Simulation summary

| Formula | Space group | Case | Functional | Remark | Formation energy [eV atom⁻¹] | experiment |
|---|---|---|---|---|---|---|
| rhombohedral SrCaIr3O8 | #160 | - | PBE | doubtful: it includes the strain energy of another functional's geometry | -1.53 | - |
| monoclinic Y3ScSi6N8O6 | #8 | - | PBEsol | - | -2.19 | - |
| monoclinic YBi2SbS6 | #8 | two-dimensional (2D) nanosheet, 1-layer | PBE+D3(BJ) | - | -0.83 | - |
| clinosafflorite (cobalt diarsenide) | - | - | PBEsol | - | -0.39 | formation enthalpy = -92.1 kJ/mol, or -0.318 eV/atom |